{"compound": "moly disulfide", "system": "atomically thin sheet", "method": "PBE+D3(BJ)", "energy of formation [eV/atom]": -0.93}
{"compound": "α-ZrSi", "space_group": "Pnma", "method": "DFT (PBE)", "remark": "doubtful: it includes the strain energy of another functional's geometry", "energy of formation [eV/atom]": -0.96, "observed": "formation enthalpy -37 kcal/mol (FeB type, 298 K)"}